HSE06+BSE predicts that MgYScHfO$_6$ (R3) ((0001) in-plane biaxial strain of -3.6%) has a binding energy of the first direct exciton of 0.898 eV, a first bright exciton energy E$_X$ of 5.522 eV and a BSE refractive index at 589 nm of 2.084.
GGA-PBEsol gives Ti$_6$Mn$_3$Tl$_2$In (Cmmm) (remark: doubtful: it relaxed to a cell whose proportions differ from the given one's by over 8%) a polycrystalline P-wave velocity of 4.813 km s⁻¹, a transverse elastic wave velocity in the polycrystal of 2.440 km s⁻¹ and a Debye characteristic temperature from elastic data of 324.0 K.
TPSS gives InGa$_2$AlSbP$_3$ (Pm) (remark: doubtful: it includes the strain energy of another functional's geometry) a formation enthalpy of -0.30 eV per atom.
rVV10 predicts that CrIrTe (Cmcm) has a min. optical phonon freq. at Γ (imag. as negative) of 70.92 1/cm.
HISS predicts that K$_2$NiF$_2$Br$_2$ (C2/m) (remark: doubtful) has a harmonic mean of the directional hole effective masses of 1.108 m0.
r²SCAN predicts that Sr$_2$AgO$_2$I (R-3m) has a formation enthalpy of -2.11 eV per atom.
HSE gives HfTi$_3$Sn$_2$C$_6$ (P3m1) a calculated direct gap E$_g$,dir of 1.832 eV and a harmonic mean of the directional hole effective masses of 0.530 m0.
GGA-PBEsol gives LaCoSi$_2$ (Cmcm) a magnetization M of 0.10 Bohr magnetons per atom.